First-principles data

WC predicts that Rb2Pt (space group Fm-3m) has a computed band gap of 1.4 eV. MS-PBEl gives YTeH (space group P6̄m2) ([0001] axis strained uniaxially by -3.6%) an energy relative to the unstrained cell of 10.78 meV/atom and a uniaxial stress, positive in tension of -4.799 GPa. WC gives Al₃PtRu₂ (space group Cmmm) (remark: doubtful: it includes the strain energy of another functional's geometry) an energy of formation of -0.9 eV/atom. OFR2 predicts that Heusler Ru₂MnSb has a volume of 15 Å³/atom. PBEsol+SOC gives MoN₂F₄ (space group P1̄) (pressure: 2 GPa) a computed band gap of 0.0 eV. MACE-MPA-0 (machine-learned potential) predicts that AuGaTe2 (space group I-42d) has an energy of formation of -0.3 eV/atom. DFT-r2SCAN gives SrCa3Te2S2 (space group Cmmm) (-1.5% biaxial strain in the (001) plane) a static permittivity of 21. DFT-HSE06 predicts that Ti₂SO₂ (space group C2) has an energy of formation of -2.3 eV/atom. SCAN+rVV10 predicts that AlTlNP (space group Pmc2₁) has an energy of formation of -0.3 eV/atom. HSE06+BSE gives ZnBe₃Se₄ (space group P4̄3m) a refractive index at 589 nm with excitons of 2.644. r2SCAN+rVV10 predicts that AlNi₂AgO₄ (space group I4̄2m) (under biaxial strain of -1.2% in the (110) plane) has a net moment of 0.5 μB/atom. PBEsol+DMFT gives AlCo₄Si₃ (space group Im3̄m) a largest lasting moment of a d shell in the paramagnet of 0.300 μB, a largest instantaneous moment of a d shell of 1.317 μB and a mass enhancement of the quasiparticles of 1.548. DFT-PBEsol gives LuCaNO (space group Pmma) a bulk modulus of 112 GPa. DFT-PBEsol gives La₂SbSe (space group C2/m) a volume of 31 Å³/atom. DFT-PBEsol gives BiLaO₄ (space group I4₁/a) (remark: without LO-TO splitting) a top optical phonon of 604 cm-1. DFT-PBEsol gives Mg2HfGeSe6 (space group R3) (remark: without LO-TO splitting) a top optical phonon of 243 cm-1. SevenNet-0+D3(BJ) (machine-learned potential) predicts that KAuF6 (space group R-3) has an energy of formation of -1.5 eV/atom. optB88-vdW gives Pd₂Nb₃ (space group I4/mmm) (under biaxial strain of +3% in the (001) plane) a computed band gap of 0.0 eV. BEEF-vdW predicts that W5Ag (space group Cmmm) (-2% biaxial strain in the (001) plane) has a density of states within about 0.2 eV of the Fermi level of 0.781 states/eV per atom, an energy relative to the unstrained cell of 19.66 meV/atom and a mean in-plane stress, positive in tension of -9.958 GPa. DFT-r2SCAN gives Ti2RuCu (space group Fm-3m) (remark: without LO-TO splitting) a top optical phonon of 259 cm-1. DFT-r2SCAN predicts that In₂Sc₂YN₅ (space group Imm2) has an energy of formation of -1.2 eV/atom. DFT-r2SCAN predicts that ZnPd₅ (space group Cmmm) (remark: without LO-TO splitting) has a top optical phonon of 216 cm-1. DFT-HSE06 gives Hf2Mo (space group P-3m1) a density of states within about 0.2 eV of the Fermi level of 0.826 states/eV per atom, a shear modulus (Hill average) of 44.15 GPa, a Young's modulus (Hill average) of 120.0 GPa, an elastic constant C11 of 212.1 GPa, an elastic constant C12 of 141.8 GPa and an elastic constant C13 of 86.95 GPa. PBEsol+DMFT predicts that Rh3PdGa2 (space group P-3m1) has a largest lasting moment of a d shell in the paramagnet of 0.106 μB, a largest instantaneous moment of a d shell of 1.229 μB and a mass enhancement of the quasiparticles of 1.186.